Within PBEsol, Ir randomly substituted for Si in iridium monosilicide in #62 (Si-site fraction 6%, overall site fraction 3.0/100) (remark: a cell changed shape, which a film might not allow) is found to have a closest Si···Si contact of 2.61 Å, a minimum Si–Ir nearest-neighbor distance of 2.33 Å and a closest Ir···Ir contact of 2.46 Å.
Random vacancies on the Mo sublattice of trimolybdenum silicide in #223 (Mo-site fraction 4%, overall site fraction 3.1/100) was studied in PBEsol, where its closest Si···Si contact equals 4.03 Å, its minimum Si–Mo nearest-neighbor distance equals 2.57 Å and its closest Mo···Mo contact equals 2.38 Å.
Within PBEsol, Ru randomly substituted for Si in ruthenium monosilicide in #221 (Si-site fraction 12%, overall site fraction 6.1/100) is found to have a closest Si···Si contact of 2.67 Å, a minimum Si–Ru nearest-neighbor distance of 2.30 Å and a closest Ru···Ru contact of 2.44 Å.
Within PBEsol, random vacancies on the Ni sublattice of dinickel silicide in #62 (Ni-site fraction 18%, overall site fraction 12.0/100) is found to have a closest Si···Si contact of 2.51 Å, a minimum Si–Ni nearest-neighbor distance of 2.18 Å and a closest Ni···Ni contact of 2.39 Å.
Si randomly substituted for Mo in molybdenum in #229 (defect-to-lattice-site ratio 6.0:100) was studied in PBEsol, where its closest Si···Si contact equals 2.78 Å, its minimum Si–Mo nearest-neighbor distance equals 2.61 Å and its closest Mo···Mo contact equals 2.60 Å.
Within PBEsol, chemical (antisite) disorder in Ru2Si in #62 (long-range order parameter S = 0.74, with 1 fully ordered and 0 fully disordered) is found to have a closest Si···Si contact of 2.42 Å, a minimum Si–Ru nearest-neighbor distance of 2.29 Å and a closest Ru···Ru contact of 2.39 Å.
Chemical (antisite) disorder in pentatungsten trisilicide in #140 (long-range order parameter S = 0.76, with 1 fully ordered and 0 fully disordered) was studied in PBEsol, where its closest Si···Si contact equals 2.36 Å, its minimum Si–W nearest-neighbor distance equals 2.40 Å and its closest W···W contact equals 2.43 Å.
Within PBEsol, chemical (antisite) disorder in ditantalum silicide in #140 (long-range order parameter S = 0.74, with 1 fully ordered and 0 fully disordered) is found to have a closest Si···Si contact of 2.23 Å, a minimum Si–Ta nearest-neighbor distance of 2.44 Å and a closest Ta···Ta contact of 2.52 Å.
Within PBEsol, random vacancies on the Si sublattice of palladium silicide in #189 (Si-site fraction 37%, overall site fraction 12.2/100) (remark: the lattice partly rebuilt itself on relaxing; a cell changed shape, which a film might not allow) is found to have a closest Si···Si contact of 2.62 Å, a minimum Si–Pd nearest-neighbor distance of 2.27 Å and a closest Pd···Pd contact of 2.52 Å.